Si (#227), undissociated screw dislocation, Burgers vector 1/2⟨110⟩, line along ⟨110⟩, core structure: shuffle set, in the middle of a six-membered ring, dipole array with cores 19 Å apart
functional: r2SCAN
remark: not checked against measurements
d_min(Si-Si) at the core: 2.28 angstrom
longest Si–Si bond length in the core: 2.54 angstrom